Crystal	Case	Theory	Remark	Result
hexagonal BN	v_{B}, at the measured lattice, charge 0, spin 1/2, about C2v symmetry, nucleus: N with 3 B at 1.44 to 1.45 Å, 2.38 Å from the atom with the most spin, mean of 4 alike	HSE06	may be spin-contaminated; the sign means little, as η is near 1	CQ(¹⁴N) -0.36 MHz; η 0.98
an extra Ti atom in amorphous Ir45Ta55	relaxed from the largest voids, mean over sites	RPBE on r²SCAN geometries	the same calculation in r2SCAN missed its lab check; a learned potential made the glass; single hops understate the barrier to diffusion	minimum migration energy for one hop 1.42 eV